Computed values

clean W(110), surface W atom (bonded to 10 W, and to O and C of the adsorbate; 0.1 Å above the adsorbate-free surface's top heavy atom) beside intact adsorbed CO, coverage 0.88 × 10¹⁴ cm⁻² by r2SCAN on r2SCAN+rVV10 geometries -> ground-state q_Bader(W) 0.34 e, net Bader charge of the core-ionized tungsten atom, core-hole charge included -0.22 e